GeBi2I2 in R-3m, +2.4% biaxial strain in the (0001) plane | PBE+D3(BJ) | strain normal to the (0001) plane -1.920 %
tetragonal LaNbO4 in P-4m2 | MACE-MPA-0+D3(BJ) (machine-learned potential) | formation energy -2.99 eV per atom
monoclinic NbO8Sc2Ta in P2, applied [010]–[100] shear of +6.75% | DFT-PBE | energy relative to the unstrained cell 10.35 meV/atom | shear stress 4.136 GPa
InAl2P3 in Cmc21 | DFT-PBE | bulk modulus 75 GPa